First-principles data

a-In-Zn-O (cation ratio In:Zn = 5:1), In atom (neighbours O at 2.10, 2.15, 2.16 and 2.23 Å; H at 1.86 Å; nearest metal Zn at 3.10 Å; 1.86 Å from the defect) at an O vacancy holding one H (charge 0; as H on metal; the missing O was bonded to 3 In; nearest metals In at 2.1 Å, In at 2.1 Å, In at 2.2 Å, In at 3.1 Å and Zn at 3.5 Å)
functional: HSE06 on r²SCAN geometries
remark: not checked against measurements; a learned potential made the glass; the structure isn't a minimum in HSE06; it may ionize in a larger cell; this method's Ga and In couplings were 30 to 70% too small in two measured radicals; the isotropic part lacks core polarization; this form is never the stable one in HSE06
¹¹⁵In Fermi contact hyperfine coupling: 236 MHz
¹¹⁵In A-tensor principal value (smallest by absolute value): 224 MHz
A_mid(¹¹⁵In) (hyperfine principal value of intermediate magnitude): 225 MHz
largest-magnitude principal value of the ¹¹⁵In hyperfine tensor: 258 MHz

amorphous oxide with a metal composition of In:Ga:Zn = 1:3:2, In atom (neighbours O at 2.10, 2.11, 2.11, 2.15 and 2.21 Å; nearest metal Ga at 3.04 Å; 4.73 Å from the defect) at an O vacancy holding one H (charge 0; as H on metal; the missing O was bonded to 1 In and 2 Ga; nearest metals Ga at 1.7 Å, In at 2.2 Å, Ga at 2.8 Å, Ga at 2.8 Å and Ga at 3.3 Å)
functional: LAK on r²SCAN geometries
remark: not checked against measurements; a learned potential made the glass; the isotropic part lacks core polarization; this form is never the stable one in HSE06
¹¹⁵In Fermi contact hyperfine coupling: 51.3 MHz
¹¹⁵In A-tensor principal value (smallest by absolute value): 50.0 MHz
A_mid(¹¹⁵In) (hyperfine principal value of intermediate magnitude): 50.4 MHz
largest-magnitude principal value of the ¹¹⁵In hyperfine tensor: 53.6 MHz

a-In-Ga-O (cation ratio In:Ga = 1:1), metal with the most spin at an O vacancy holding one H (charge 0; with one electron trapped on metals)
functional: HSE06 on r²SCAN geometries
remark: not checked against measurements; a learned potential made the glass; this method's Ga and In couplings were 30 to 70% too small in two measured radicals; the isotropic part lacks core polarization; such forms are almost never the stable ones; some sites may ionize in a larger cell; some sites have a separate and much higher structure than the next lower charge's
Fermi contact hyperfine constant for ¹¹⁵In, mean of 7 cases where the site is In: 5852 MHz
isotropic hyperfine coupling constant (hfcc) of indium-115, minimum for the 7 sites in which that atom is indium: 2937 MHz
highest ¹¹⁵In Fermi contact hyperfine coupling over 7 sites where the metal in question is In: 8359 MHz
¹¹⁵In isotropic hyperfine constant a_iso, 1σ over 7 sites where that metal is In: 2128 MHz
A_iso, ¹¹⁵In (mean, 3 sites bonded to 3 O): 5199 MHz
A_iso, ¹¹⁵In (mean, 4 sites bonded to 4 O): 6342 MHz

amorphous oxide with a metal composition of In:Ga:Zn = 2:1:1, In atom (neighbours O at 2.03, 2.13, 2.14, 2.17 and 2.23 Å; nearest metal Ga at 3.10 Å; 4.31 Å from the defect) at an O vacancy with one H 3.2 Å away (charge 0; as H on metal; the missing O was bonded to 2 Ga and 1 Zn; the metals nearest to the vacant site are Ga at 1.8 Å, In at 1.9 Å, Zn at 1.9 Å, Ga at 3.2 Å and Ga at 3.3 Å)
functional: LAK on r²SCAN geometries
remark: not checked against measurements; a learned potential made the glass; the isotropic part lacks core polarization; this form is never the stable one in HSE06
¹¹⁵In Fermi contact hyperfine coupling: 54.8 MHz
¹¹⁵In A-tensor principal value (smallest by absolute value): 53.3 MHz
A_mid(¹¹⁵In) (hyperfine principal value of intermediate magnitude): 53.6 MHz
largest-magnitude principal value of the ¹¹⁵In hyperfine tensor: 57.6 MHz

a-In-Ga-O (cation ratio In:Ga = 1:2), In atom (neighbours O at 2.09, 2.15, 2.17, 2.18, 2.20 and 2.30 Å; nearest metal In at 3.04 Å; 4.76 Å from the defect) at an O vacancy (charge +1; the missing O was bonded to 3 Ga; nearest metals Ga at 1.6 Å, Ga at 1.8 Å, Ga at 2.1 Å, In at 3.1 Å and Ga at 3.6 Å)
functional: HSE06 on r²SCAN geometries
remark: not checked against measurements; a learned potential made the glass; it may ionize in a larger cell; this method's Ga and In couplings were 30 to 70% too small in two measured radicals; the isotropic part lacks core polarization; this form is never the stable one in HSE06
¹¹⁵In Fermi contact hyperfine coupling: 90.0 MHz
¹¹⁵In A-tensor principal value (smallest by absolute value): 88.0 MHz
A_mid(¹¹⁵In) (hyperfine principal value of intermediate magnitude): 89.0 MHz
largest-magnitude principal value of the ¹¹⁵In hyperfine tensor: 93.0 MHz

amorphous oxide with a metal composition of In:Ga:Zn = 1:2:1, In atom (neighbours O at 2.07, 2.14, 2.14, 2.17, 2.23 and 2.57 Å; nearest metal Ga at 2.94 Å; 5.16 Å from the defect) at an O vacancy holding one H (charge 0; as H on metal; the missing O was bonded to 1 In, 1 Ga and 1 Zn; nearest metals Ga at 1.8 Å, Zn at 2.2 Å, In at 2.5 Å, Zn at 3.2 Å and Ga at 3.2 Å)
functional: LAK on r²SCAN geometries
remark: not checked against measurements; a learned potential made the glass; the isotropic part lacks core polarization; this form is never the stable one in HSE06
¹¹⁵In Fermi contact hyperfine coupling: 69.3 MHz
¹¹⁵In A-tensor principal value (smallest by absolute value): 67.4 MHz
A_mid(¹¹⁵In) (hyperfine principal value of intermediate magnitude): 67.5 MHz
largest-magnitude principal value of the ¹¹⁵In hyperfine tensor: 72.8 MHz

amorphous In-Ga-Zn oxide (In:Ga:Zn = 4:1:1), In atom (neighbours O at 2.04, 2.09, 2.12, 2.16 and 2.37 Å; nearest metal In at 2.98 Å; 2.83 Å from the defect) at an O vacancy holding one H (charge 0; as H on metal; the missing O was bonded to 3 In; nearest metals In at 1.9 Å, In at 2.3 Å, In at 2.8 Å, In at 3.1 Å and Ga at 3.1 Å)
functional: HSE06 on r²SCAN geometries
remark: not checked against measurements; a learned potential made the glass; the structure isn't a minimum in HSE06; this method's Ga and In couplings were 30 to 70% too small in two measured radicals; the isotropic part lacks core polarization; this form is never the stable one in HSE06
¹¹⁵In Fermi contact hyperfine coupling: 110 MHz
¹¹⁵In A-tensor principal value (smallest by absolute value): 105 MHz
A_mid(¹¹⁵In) (hyperfine principal value of intermediate magnitude): 106 MHz
largest-magnitude principal value of the ¹¹⁵In hyperfine tensor: 118 MHz

amorphous oxide with a metal composition of In:Ga:Zn = 2:1:2, In atom (neighbours O at 2.10, 2.10, 2.12 and 2.13 Å; nearest metal Zn at 2.77 Å; 2.32 Å from the defect) with the most spin in its sphere at an O vacancy holding one H (charge 0; as H on metal; the missing O was bonded to 2 In and 1 Zn; nearest metals Zn at 1.8 Å, In at 2.2 Å, In at 2.3 Å, Zn at 2.9 Å and Ga at 3.5 Å)
functional: r2SCAN
remark: not checked against measurements; a learned potential made the glass; it may ionize in a larger cell; this method's Ga and In couplings were 30 to 70% too small in two measured radicals; the isotropic part lacks core polarization; this form is never the stable one in HSE06
¹¹⁵In Fermi contact hyperfine coupling: 2280 MHz
¹¹⁵In A-tensor principal value (smallest by absolute value): 2210 MHz
A_mid(¹¹⁵In) (hyperfine principal value of intermediate magnitude): 2220 MHz
largest-magnitude principal value of the ¹¹⁵In hyperfine tensor: 2409 MHz

amorphous oxide with a metal composition of In:Ga:Zn = 3:1:1, In atom (neighbours O at 2.08, 2.13, 2.19 and 2.20 Å; nearest metal Ga at 3.05 Å; 1.87 Å from the defect) with the most spin in its sphere at an O vacancy holding one H (charge 0; as H on metal; the missing O was bonded to 2 In and 1 Zn; nearest metals In at 1.9 Å, Zn at 2.0 Å, In at 2.5 Å, Ga at 3.3 Å and In at 3.5 Å)
functional: r2SCAN
remark: not checked against measurements; a learned potential made the glass; it may ionize in a larger cell; this method's Ga and In couplings were 30 to 70% too small in two measured radicals; the isotropic part lacks core polarization; this form is never the stable one in HSE06
¹¹⁵In Fermi contact hyperfine coupling: 3628 MHz
¹¹⁵In A-tensor principal value (smallest by absolute value): 3532 MHz
A_mid(¹¹⁵In) (hyperfine principal value of intermediate magnitude): 3533 MHz
largest-magnitude principal value of the ¹¹⁵In hyperfine tensor: 3819 MHz

amorphous In-Ga-Zn oxide (In:Ga:Zn = 2:3:1), In atom (neighbours O at 2.08, 2.14, 2.16, 2.21, 2.41 and 2.43 Å; nearest metal Ga at 3.08 Å; 5.07 Å from the defect) at an O vacancy with one H 3.4 Å away (charge 0; as H on metal; the missing O was bonded to 2 In and 2 Ga; the metals nearest to the vacant site are In at 2.2 Å, In at 2.3 Å, Zn at 2.4 Å, In at 2.7 Å and Ga at 3.2 Å)
functional: r2SCAN
remark: not checked against measurements; a learned potential made the glass; this method's Ga and In couplings were 30 to 70% too small in two measured radicals; the isotropic part lacks core polarization; this form is never the stable one in HSE06
¹¹⁵In Fermi contact hyperfine coupling: 108 MHz
¹¹⁵In A-tensor principal value (smallest by absolute value): 107 MHz
A_mid(¹¹⁵In) (hyperfine principal value of intermediate magnitude): 108 MHz
largest-magnitude principal value of the ¹¹⁵In hyperfine tensor: 110 MHz

amorphous oxide with a metal composition of In:Ga:Zn = 1:3:6, In atom (neighbours O at 2.05, 2.07, 2.16 and 2.18 Å; nearest metal Zn at 3.04 Å; 3.99 Å from the defect) at an O vacancy holding one H (charge 0; as H on metal; the missing O was bonded to 2 Ga and 2 Zn; nearest metals Ga at 1.8 Å, Ga at 2.1 Å, Zn at 2.5 Å, Zn at 2.9 Å and Zn at 2.9 Å)
functional: LAK on r²SCAN geometries
remark: not checked against measurements; a learned potential made the glass; the isotropic part lacks core polarization; this form is never the stable one in HSE06
¹¹⁵In Fermi contact hyperfine coupling: 395 MHz
¹¹⁵In A-tensor principal value (smallest by absolute value): 362 MHz
A_mid(¹¹⁵In) (hyperfine principal value of intermediate magnitude): 368 MHz
largest-magnitude principal value of the ¹¹⁵In hyperfine tensor: 456 MHz

amorphous InGaZnO4 (cooled at 270 K/ps), In atom (neighbours O at 2.11, 2.18, 2.20, 2.21, 2.33 and 2.49 Å; nearest metal Ga at 3.11 Å; 4.25 Å from the defect) at an O vacancy holding one H (charge 0; as H on metal; the missing O was bonded to 2 In and 1 Ga; nearest metals Ga at 1.9 Å, In at 2.3 Å, Zn at 2.7 Å, In at 2.7 Å and In at 3.6 Å)
functional: LAK on r²SCAN geometries
remark: not checked against measurements; a learned potential made the glass; it may ionize in a larger cell; the isotropic part lacks core polarization; this form is never the stable one in HSE06
¹¹⁵In Fermi contact hyperfine coupling: 176 MHz
¹¹⁵In A-tensor principal value (smallest by absolute value): 173 MHz
A_mid(¹¹⁵In) (hyperfine principal value of intermediate magnitude): 174 MHz
largest-magnitude principal value of the ¹¹⁵In hyperfine tensor: 182 MHz

a-In-Ga-O (cation ratio In:Ga = 1:5), metal with the most spin at an O vacancy holding one H (charge 0; with one electron trapped on metals)
functional: r2SCAN
remark: not checked against measurements; a learned potential made the glass; this method's Ga and In couplings were 30 to 70% too small in two measured radicals; the isotropic part lacks core polarization; such forms are almost never the stable ones; some sites may ionize in a larger cell; some sites aren't minima in HSE06; some sites have a separate and much higher structure than the next lower charge's
Fermi contact hyperfine constant for ¹¹⁵In, mean of 8 cases where the site is In: 4269 MHz
isotropic hyperfine coupling constant (hfcc) of indium-115, minimum for the 8 sites in which that atom is indium: 2754 MHz
highest ¹¹⁵In Fermi contact hyperfine coupling over 8 sites where the metal in question is In: 6465 MHz
¹¹⁵In isotropic hyperfine constant a_iso, 1σ over 8 sites where that metal is In: 1316 MHz

amorphous oxide with a metal composition of In:Ga:Zn = 5:1:3, In atom (neighbours O at 2.07, 2.09, 2.11, 2.20 and 2.23 Å; nearest metal In at 3.21 Å; 5.32 Å from the defect) at an O vacancy holding one H (charge 0; as H on metal; the missing O was bonded to 2 In and 2 Zn; nearest metals Zn at 2.0 Å, In at 2.1 Å, In at 2.1 Å, Zn at 3.2 Å and Zn at 3.5 Å)
functional: LAK on r²SCAN geometries
remark: not checked against measurements; a learned potential made the glass; it may ionize in a larger cell; the isotropic part lacks core polarization; this form is never the stable one in HSE06
¹¹⁵In Fermi contact hyperfine coupling: 75.5 MHz
¹¹⁵In A-tensor principal value (smallest by absolute value): 72.7 MHz
A_mid(¹¹⁵In) (hyperfine principal value of intermediate magnitude): 73.0 MHz
largest-magnitude principal value of the ¹¹⁵In hyperfine tensor: 80.7 MHz

amorphous oxide with a metal composition of In:Ga:Zn = 3:2:1, In atom (neighbours O at 2.13, 2.15, 2.16, 2.17, 2.18 and 2.42 Å; nearest metal Ga at 2.86 Å; 5.12 Å from the defect) at an O vacancy with one H 3.4 Å away (charge 0; as H on metal; the missing O was bonded to 1 Ga and 3 Zn; the metals nearest to the vacant site are Zn at 1.7 Å, Ga at 1.8 Å, Zn at 2.0 Å, In at 3.2 Å and Ga at 3.5 Å)
functional: LAK on r²SCAN geometries
remark: not checked against measurements; a learned potential made the glass; the isotropic part lacks core polarization; this form is never the stable one in HSE06
¹¹⁵In Fermi contact hyperfine coupling: 43.6 MHz
¹¹⁵In A-tensor principal value (smallest by absolute value): 39.6 MHz
A_mid(¹¹⁵In) (hyperfine principal value of intermediate magnitude): 40.1 MHz
largest-magnitude principal value of the ¹¹⁵In hyperfine tensor: 51.1 MHz

a-In-Zn-O (cation ratio In:Zn = 1:5), In atom (neighbours O at 2.13, 2.15, 2.17 and 2.32 Å; H at 2.22 Å; nearest metal Zn at 2.79 Å; 2.15 Å from the defect) with the most spin in its sphere at an O vacancy holding one H (charge 0; as H on metal; the missing O was bonded to 2 In and 1 Zn; nearest metals Zn at 2.0 Å, In at 2.1 Å, In at 2.6 Å, Zn at 2.8 Å and Zn at 3.0 Å)
functional: HSE06 on r²SCAN geometries
remark: not checked against measurements; a learned potential made the glass; it may ionize in a larger cell; this method's Ga and In couplings were 30 to 70% too small in two measured radicals; the isotropic part lacks core polarization; this form is never the stable one in HSE06
¹¹⁵In Fermi contact hyperfine coupling: 2735 MHz
¹¹⁵In A-tensor principal value (smallest by absolute value): 2658 MHz
A_mid(¹¹⁵In) (hyperfine principal value of intermediate magnitude): 2661 MHz
largest-magnitude principal value of the ¹¹⁵In hyperfine tensor: 2887 MHz

amorphous In-Zn oxide (In:Zn = 2:1), In atom (neighbours O at 2.07, 2.18, 2.18, 2.20 and 2.32 Å; H at 2.00 Å; nearest metal In at 3.06 Å; 2.0 Å from the defect) at an O vacancy holding one H (charge 0; as H on metal; the missing O was bonded to 3 In; nearest metals In at 1.8 Å, In at 2.3 Å, In at 2.3 Å, Zn at 3.1 Å and In at 3.5 Å)
functional: HSE06 on r²SCAN geometries
remark: not checked against measurements; a learned potential made the glass; it may ionize in a larger cell; this method's Ga and In couplings were 30 to 70% too small in two measured radicals; the isotropic part lacks core polarization; this form is never the stable one in HSE06
¹¹⁵In Fermi contact hyperfine coupling: 332 MHz
¹¹⁵In A-tensor principal value (smallest by absolute value): 308 MHz
A_mid(¹¹⁵In) (hyperfine principal value of intermediate magnitude): 311 MHz
largest-magnitude principal value of the ¹¹⁵In hyperfine tensor: 376 MHz